Relaxed structures from a DFT study of these cases:
- bulk wurtzite Zn0.67Mg0.33O; ordered alloy with zigzag chains of the rarer cation, stress-free
- bulk AlB2-type TiB2; stress-free
- a shorted capacitor of wurtzite Zn0.67Mg0.33O (0001) between B-ended TiB2(0001) electrodes; 8 cation planes thick, ordered alloy with zigzag chains of the rarer cation, AlB2-type TiB2 strained to fit the film, abrupt single-domain model

They can include metastable forms, forms that only their symmetry keeps from distorting, and reference structures, such as a clean host or a free molecule. Many lattices were held, and may come from another functional. Learned potentials proposed many of the starting structures, and made any amorphous part.

A periodic stack of film and electrode (32 B, 8 Mg, 24 O, 12 Ti and 16 Zn atoms), relaxed in r2SCAN+rVV10 with its third lattice vector free:
92
Lattice="5.6074 0 0 -2.8037 4.8578 0 -1.3604 2.4617 33.1644" pbc="T T T"
Zn 2.842 1.706 0.014
Zn -0.012 3.164 0.022
O 2.73 4.849 1.787
O 2.759 1.647 1.94
O -0.04 3.218 1.942
Mg -1.012 4.863 2.489
Zn 4.638 1.581 2.576
Zn 1.833 3.273 2.588
O 4.618 1.587 4.518
O 1.814 3.243 4.528
O -1.024 4.846 4.453
Zn 2.732 1.592 5.147
Zn -0.075 3.238 5.144
Mg 2.75 4.845 5.185
O 2.744 1.591 7.102
O -0.06 3.232 7.1
O 2.77 4.842 7.128
Zn 4.618 1.607 7.763
Zn 1.814 3.218 7.762
Mg -0.976 4.839 7.78
O 4.614 1.608 9.715
O 1.81 3.237 9.713
O -1.003 4.851 9.724
Zn 2.741 1.615 10.377
Zn -0.061 3.229 10.378
Mg 2.739 4.851 10.366
O 2.741 1.622 12.326
O -0.062 3.249 12.326
O 2.755 4.865 12.317
Zn 4.614 1.623 12.983
Zn 1.81 3.247 12.985
Mg -0.991 4.864 12.972
O 4.609 1.643 14.933
O 1.804 3.274 14.934
O -1.01 4.887 14.922
Zn 2.734 1.645 15.591
Zn -0.071 3.272 15.593
Mg 2.738 4.888 15.579
O 2.741 1.657 17.54
O -0.063 3.279 17.542
O 2.748 4.897 17.526
Zn 4.615 1.647 18.237
Zn 1.812 3.288 18.236
Mg -0.997 4.898 18.294
B 0.48 5.686 20.446
B 1.887 1.644 20.459
B 4.693 1.646 20.462
B -0.925 3.261 20.457
B 1.885 3.261 20.463
B -2.312 4.075 20.459
B 0.49 4.078 20.45
B -2.319 5.691 20.464
Ti 3.284 2.448 22.092
Ti 0.485 2.457 22.091
Ti -0.915 4.88 22.121
Ti 1.891 4.882 22.091
B -0.916 3.259 23.759
B 1.888 3.26 23.757
B 0.487 4.07 23.761
B 3.289 4.07 23.763
B -2.319 5.69 23.759
B 0.487 5.69 23.762
B -0.916 6.5 23.76
B 1.888 6.5 23.756
Ti 3.292 2.447 25.414
Ti 0.485 2.45 25.415
Ti -0.919 4.877 25.409
Ti 1.887 4.884 25.413
B -0.92 3.261 27.073
B 1.893 3.262 27.073
B 0.483 4.075 27.073
B 3.291 4.069 27.097
B -2.317 5.683 27.072
B 0.485 5.687 27.101
B -0.912 6.492 27.074
B 1.883 6.494 27.084
Ti 0.501 2.459 28.633
Ti 3.271 2.467 28.77
Ti -0.922 4.873 28.786
Ti 1.895 4.851 28.772
B 1.864 3.241 30.349
B 0.449 3.972 30.332
B -1.023 6.506 30.344
B -0.904 3.038 30.392
B -2.511 5.816 30.357
B 3.24 4.06 30.794
B 0.161 5.493 30.907
B 0.53 2.478 31.26
O 0.46 5.672 32.337
O 3.274 4.106 32.403
O 0.546 2.48 32.764
Mg 4.188 2.46 32.964
